DFT results

Calculations on a surface Hf atom (bonded to 3 O, 4 F and H; 2.2 Å below the adsorbate-free surface's top heavy atom) beside intact adsorbed SiHMe3 on fluorinated monoclinic HfO2(-111), with 18.3 F per nm² (coverage 0.76 per nm²) with r2SCAN on r2SCAN+rVV10 geometries (remark: the surface is metastable, as it has a lower form; a bond of the surface opens) yield a Bader atomic charge q(Hf) in the electronic ground state of 2.68 e and a final-state Bader charge of Hf, including the core-hole charge of 2.83 e.